Simulation summary

crystal	space group	case	functional	remark	result
triclinic Co9PdB4P2	P1, #1	near configuration	MACE-MPA-0 (machine-learned potential)	-	pair association energy (negative favors association) -0.485 eV
(10-10) trigonal CdZn2Se3 surface	P31m, #157	thickness t = 12.2 Å	GGA-PBEsol	-	electron affinity 4.11 eV
Mg4NiCu	P4/mcc	-	MACE-MPA-0 (machine-learned potential)	-	G_H 22.06 GPa; VRH Young's modulus 58.21 GPa; elastic constant C11 71.20 GPa; elastic constant C12 53.00 GPa; elastic constant C13 36.93 GPa; elastic constant C33 87.17 GPa
monoclinic Ba5B4O10F2	C2/c, #15	Be_B (site 2 of 2), 1 out of 8	PBEsol+SOC	-	net spin magnetic moment per cell 1 μB; largest on-site spin moment 0.414 μB; maximum absolute m_orb over all atomic sites 0.002 μB
trigonal ordered Ga2.5Al1.5N3As	P3m1, #156	V_N[0] (site 3 of 6), 48 atoms/cell	r²SCAN	-	electronic density of states near the Fermi level (within about 0.4 eV) 0.130 states/eV per atom
monoclinic Zr4IrPt7Ag4	C2, #5	distant pair	HSEsol	doubtful: it includes the strain energy of another functional's geometry	pair association energy (negative favors association) 0.052 eV
CrPO4F	C2/c	-	PBEsol+DMFT	-	max. long-lived d moment (PM state) 2.010 μB; maximum instantaneous local moment of a d shell 2.315 μB
tetragonal CdSn2Te3	I4/mmm, #139	V_Sn[0], 30-atom supercell, referenced to the pure elements	HSE	doubtful: it includes the strain energy of another functional's geometry	formation energy E_f 0.43 eV